Computed values

r2SCAN meta-GGA predicts that MgMoCo in #74 has a V/N of 15.4 Å³/atom.